DFT results

We ran r²SCAN on NaMn2O4 [C2/c] and found that its formation energy is -2.02 eV/atom.
When Sr2SnTe3 [P-3m1] is calculated with r2SCAN+rVV10, the total magnetic moment per atom is 0.00 Bohr magnetons per atom.
We ran HSE06 on Cs4Au3I13 [Im-3] and found that its calculated minimum vertical gap between the valence and conduction bands is 0.58 eV.
We ran r2SCAN+rVV10 on PbPdCl6 [R-3m] and found that its calculated bandgap is 0.93 eV.